## AlIn2Ga3N6 (space group Cm), +1.5% uniaxial strain along [100]
PBE results
volume: 13.0 Å³/atom